First-principles data

Q: What does r2SCAN+rVV10 give for monoclinic Cs₄PbO₃ (P2₁, monoclinic)?
A: The electron effective mass is 2.80 electron masses.

Task: estimate the r2SCAN+rVV10 result for rhombohedral NaTlIBr (R3m, rhombohedral).
Answer: electron effective mass 0.69 electron masses

Task: estimate the r2SCAN+rVV10 result for rhombohedral Ba₃FeUSe₆ (R3̄c, rhombohedral).
Answer: electron effective mass 2.70 electron masses

Task: estimate the r2SCAN+rVV10 result for tetragonal In₂Te₂Se (I4₁md, tetragonal).
Answer: electron effective mass 0.32 electron masses